Compound	Space group	System	Functional	Remark	Result
clean Ru(0001)	-	Ru atom (in C8H8O2Ru; bonded to 6 C, and to 2 Ru of the surface) of reacted tricarbonyl(1,3-cyclohexadiene)ruthenium (split into C8H8O2Ru (on Ru) and CO (on Ru)), surface coverage 0.99 nm⁻²	r2SCAN on r2SCAN+rVV10 geometries	other products may be lower	ground-state q_Bader(Ru) 0.52 e; final-state partial charge on Ru from Bader analysis, including the charge of the core hole 0.15 e; Bader electrons gained by the adsorbate upon core-hole creation (overestimates the charge transfer) 1.00
Ru single atom + V_S(top) + V_S(bottom), same column, in free-standing 1H-MoS2 monolayer	-	in its adsorbed configuration	r2SCAN+rVV10	-	Bader charge on the Ru atom 0.12 e; Ru magnetic moment (Hirshfeld) 1.86 μ_B; total spin magnetic moment 2 μ_B; minimum Ru–Mo separation 2.58 Å
clean RuAl(110)	-	surface Ru atom (bonded to 6 Al and 4 Ru, and to C of the adsorbate; 0.1 Å above the adsorbate-free surface's top heavy atom) beside reacted COS (split into CO (on Ru) and S (on Al and Ru)), surface coverage 1.00 nm⁻²	r2SCAN on r2SCAN+rVV10 geometries	other products may be lower	ground-state q_Bader(Ru) -1.52 e; final-state partial charge on Ru from Bader analysis, including the charge of the core hole -1.46 e
additional ruthenium atom in the amorphous Al3O3N matrix	-	charge state 0, ground-state site in each structural model, averaged over models	DFT (r2SCAN)	a learned potential made the glass	Bader charge on the Ru atom -0.27 e; total spin magnetic moment 0 μ_B
dried amorphous SiO2, with strained, exposed Si and 1.4 free OH per nm²	-	Ru atom (bonded to H and 10 C) of intact adsorbed (2,4-dimethylpentadienyl)(ethylcyclopentadienyl)ruthenium, coverage 0.69 per nm²	r2SCAN on r2SCAN+rVV10 geometries	one small patch, and a learned potential made the glass; the surface is metastable, as it has a lower form	ground-state q_Bader(Ru) 0.66 e; final-state partial charge on Ru from Bader analysis, including the charge of the core hole 0.39 e; Bader electrons gained by the adsorbate upon core-hole creation (overestimates the charge transfer) 0.11
NbC (niobium carbide)	Fm-3m	vacancy-mediated Ru diffusion, on the C sublattice, in a pair with one C vacancy	DFT (r2SCAN)	-	Bader charge on Ru in the most stable configuration -1.20 e; μ(Ru) in the lowest-energy state 0.0 μ_B; ground-state relaxation volume 12.0 Å^3; minimum Ru-Nb distance in the ground state 2.42 Å
single Ru atom on Se-deficient freestanding monolayer InSe, one Se atom removed from the top surface	-	adsorbed from above	r2SCAN+rVV10	-	Bader charge on the Ru atom -0.05 e; Ru magnetic moment (Hirshfeld) 1.91 μ_B; total spin magnetic moment 2 μ_B; minimum Ru–In separation 2.63 Å; minimum Ru–Se separation 2.84 Å
VN	P-6m2	Ru migration by the vacancy mechanism, on N's site, paired with a vacancy of N	DFT (r2SCAN)	-	Bader atomic charge of ruthenium in the transition-state configuration -0.79 e; transition-state ruthenium magnetic moment 0.0 μ_B; defect relaxation volume in the saddle-point configuration 16.7 Å^3; shortest Ru-N interatomic distance at the saddle point 2.11 Å; shortest Ru-V interatomic distance at the saddle point 2.15 Å